First-principles data

The (100) surface of VTiO4 in No. 109 (9.7 Å thick film) was studied in DFT-HSE06, where its VBM depth below vacuum equals 5.45 eV. Within DFT-HSE06, the (100) surface of BiPd2Ca2 in No. 15 (4.9 Å thick film) is found to have a computed energy band gap of 0.00 eV. N substituting for O (site 3 of 3) in KBa3Nb4O12 in P4/mmm (1 in 24) was studied in DFT-r2SCAN, where its DOS within ~0.4 eV of EF equals 0.211 states/eV per atom. Within TM, Pb(Si) (next to 4 Hf and 4 Si) in C49 hafnium disilicide (doped with 25% lead) is found to have a DOS within ~0.4 eV of EF of 0.303 states/eV per atom. A neutral Mn vacancy (3-fold site) in Mn3ZnC2 in P63/mmc (48-atom cell, from the pure elements) was studied in DFT-PBEsol, where its formation energy E_f equals 2.09 eV. Within r2SCAN+SOC, the (10-10) surface of hR24-tungsten triboride in No. 166 (4.5 Å thick film) is found to have a surface formation energy of 3.57 J m-2. Within MACE-MPA-0 (machine-learned potential), CrCo8 in I4/mmm is found to have a volume per atom of 10.8 Å^3/atom. Sn(In) (site 1 of 3) in In2Pt3 in No. 194 (1/16 substitution) was studied in DFT-HSE06 (remark: doubtful: it includes the strain energy of another functional's geometry), where its energy of substitution equals 0.11 eV. Within HISS, ZrScS3 in No. 188 is found to have a DOS within ~0.4 eV of EF of 0.196 states/eV per atom. Within SevenNet-0 (machine-learned potential), V(O) (q = 0) (site 2 of 8) in silica in No. 1 (oxygen-rich, 24 atoms/cell) is found to have a formation energy E_f of 5.70 eV. O(i) (q = 0) in Co5Ge in No. 65 (36 atoms per supercell) was studied in DFT-r2SCAN, where its DOS within ~0.4 eV of EF equals 0.716 states/eV per atom, its spin polarization near the Fermi level equals -58.78 %, its M_tot per cell equals 51.05 μB and its maximum spin magnetic moment on a single atom equals 1.968 μB. Within DFT-PBEsol, RuV2 in No. 63 is found to have a volume per atom of 13.0 Å^3/atom. Ag5Pd2La4 in No. 2 was studied in DFT-r2SCAN, where its unit cell dimension a equals 3.977 angstrom, its b equals 7.502 angstrom and its length of lattice vector c equals 9.238 angstrom. Within optB88-vdW, Ir(Fe) in AlFe2Mn in No. 139 (1/16 substitution) (remark: doubtful) is found to have a M_tot per cell of 0.002 μB and a maximum spin magnetic moment on a single atom of 2.198 μB. Within rVV10, Br(Te) (6-fold site) in arsenic telluride in No. 2 (1/21 substitution) is found to have a unit cell dimension a of 4.173 angstrom, a b of 4.179 angstrom, a length of lattice vector c of 10.11 angstrom, a mean dopant–neighbour distance over the 6 closest atoms of 3.181 angstrom and an atomic volume change ΔΩ/Ω0 of 0.286 %. Within DFT-HSE06, Ti5O2 in C2/c is found to have a DOS within ~0.4 eV of EF of 0.371 states/eV per atom. Within MACE-MPA-0 (machine-learned potential), SrCaCo4GaB3 in C2 is found to have a volume per atom of 14.2 Å^3/atom. Within HSE06+D3(BJ), MoNbSe4 in No. 12 is found to have a DOS within ~0.4 eV of EF of 0.377 states/eV per atom. Within r2SCAN+SOC, a neutral C interstitial in Y3Pd8Cu in Cm (36-atom cell) is found to have a DOS within ~0.4 eV of EF of 0.430 states/eV per atom. A neutral Sr-on-Ba antisite in Ba2SrAg2 in P4/mbm (30-atom cell, from the pure elements) was studied in BEEF-vdW (remark: doubtful: it includes the strain energy of another functional's geometry), where its formation energy E_f equals -0.01 eV. Within DFT-PBEsol, Ga2Pd7Sc in No. 139 is found to have a B0 of 159 GPa. Within DFT-r2SCAN, As substituting for Pd in PdSe2 in Pa-3 (1 in 8) is found to have an energy of substitution of 1.48 eV. Within DFT-r2SCAN, full-Heusler Fe2TiSi is found to have an isotropic shear modulus μ (Hill approximation) of 171.4 GPa, a Hill Young's modulus EH of 418.9 GPa, an elastic stiffness c11 of 490.5 GPa, an elastic stiffness c12 of 131.6 GPa, an elastic stiffness c44 of 166.2 GPa and a Poisson's ratio from the Hill-averaged bulk and shear moduli of 0.222. InCu2BSe4 in No. 82 was studied in r2SCANh, where its computed widest DOS gap near the Fermi level EF equals 1.672 eV and its computed electronic gap between occupied and empty levels equals 1.672 eV. Within OFR2, V5Se4 in I4/m (remark: doubtful: it includes the strain energy of another functional's geometry) is found to have a ΔHf of -0.70 eV atom⁻¹. The (001) surface of potassium tetraiodoaurate in No. 14 (20.3 Å thick film) was studied in DFT-r2SCAN, where its EA equals 5.06 eV. A (100) film of SrInP (about 7 Å thick (on the ordered crystal's own axes), with Ca for the outermost Sr) was studied in DFT-PBEsol (remark: doubtful), where its DOS within ~0.2 eV of EF equals 0.347 states/eV per atom. InGa3S4 in R3m was studied in HSE06+D3(BJ), where its computed widest DOS gap near the Fermi level EF equals 2.087 eV and its computed electronic gap between occupied and empty levels equals 2.087 eV. Within DFT-r2SCAN, Cd(Al) (3-fold site) in nickel trialuminide in No. 62 (1/24 substitution) is found to have an energy of substitution of 1.10 eV. Within DFT-PBEsol, the (11-20) surface of SnPbTe2 in No. 166 (9.0 Å thick film) is found to have a surface formation energy of 0.32 J m-2. Within DFT (LDA), Hg(Zn) in AlZn4Cu4 in No. 139 (1/12 substitution) is found to have a DOS within ~0.4 eV of EF of 0.243 states/eV per atom. The (100) surface of Al4Ga2La in No. 65 (10.6 Å thick film) was studied in DFT-HSE06, where its DOS within ~0.2 eV of EF equals 0.352 states/eV per atom.